Computed values

| Compound | Symmetry | System | Functional | Result |
|---|---|---|---|---|
| CuTaO<sub>3</sub>F | P-1, #2 | at a temperature of 600 K | r²SCAN | κ<sub>ph</sub> 4.1 W/m-K; phonon thermal conductivity of the isotopically pure crystal 4.1 W/m-K; κ<sub>L</sub> at 100 nm grain size 3.2 W/m-K; lattice thermal diffusivity (D<sub>lat</sub>) 1.3 mm²/s; ρc_v 3.07 MJ/(m³ K); heat-capacity-weighted anharmonic phonon linewidth as a percentage of frequency 3.9 |
| Sr6CaSn(BO3)6 | R-3 | electrons | r2SCAN + SOC | absolute Seebeck coefficient S(T = 600 K) at doping level N = 1e+18 cm⁻³ -534 uV/K; absolute Seebeck coefficient S(T = 600 K) at doping level N = 1e+19 cm⁻³ -338 uV/K; absolute Seebeck coefficient S(T = 600 K) at doping level N = 1e+20 cm⁻³ -156 uV/K; absolute Seebeck coefficient S(T = 600 K) at doping level N = 1e+21 cm⁻³ -32 uV/K |
| Cu<sub>3</sub>TaTe<sub>2</sub>Se<sub>2</sub> | Cmm2, #35 | conduction electrons | HSE06 + SOC | absolute Seebeck coefficient S(T = 900 K) at doping level N = 1e+18 cm⁻³ -736 uV/K; absolute Seebeck coefficient S(T = 900 K) at doping level N = 1e+19 cm⁻³ -537 uV/K; absolute Seebeck coefficient S(T = 900 K) at doping level N = 1e+20 cm⁻³ -340 uV/K; absolute Seebeck coefficient S(T = 900 K) at doping level N = 1e+21 cm⁻³ -146 uV/K |
| Ba<sub>2</sub>NbF<sub>8</sub> | Cm, #8 | - | r²SCAN | spontaneous polarization 13.0 μC/cm²; barrier height for polarisation switching, upper bound 18.7 meV atom⁻¹; upper bound on the polar well depth 1.2 meV atom⁻¹; upper bound on the ideal switching field 50.5 MV/cm; total-energy difference E(nonpolar reference) − E(polar) 1.2 meV atom⁻¹ |